Within HSE06, the Ca-vacancy pair (CaAl–VN) in 2H-AlN (charge +1, spin 1/2, about Cs symmetry, nucleus: Ca with 4 N at 2.19 to 2.87 Å, part of the defect, 3.11 Å from the atom with the most spin) is found to have a CQ(⁴³Ca) of -2.68 MHz, a nuclear quadrupole coupling asymmetry η of 0.14, a N↑ − N↓ in the atom's Voronoi cell of 0.163 electrons, a net s-electron spin within the atom's projector augmented-wave sphere of 0.023 electrons, a PAW-sphere p spin population of the atom of 0.011 electrons and an atomic d spin population ρd (PAW sphere) of 0.026 electrons.
Within HSE06, the Al-Ca pair (AlGa–CaGa) in wurtzite GaN in #186 (charge 0, spin 1/2, about C1 symmetry, nucleus: Ca with 4 N at 2.20 to 2.26 Å, part of the defect, 2.26 Å from the atom with the most spin) is found to have a CQ(⁴³Ca) of -3.48 MHz, a nuclear quadrupole coupling asymmetry η of 0.27, a N↑ − N↓ in the atom's Voronoi cell of 0.042 electrons, a net s-electron spin within the atom's projector augmented-wave sphere of 0.003 electrons, a PAW-sphere p spin population of the atom of 0.012 electrons and an atomic d spin population ρd (PAW sphere) of 0.027 electrons.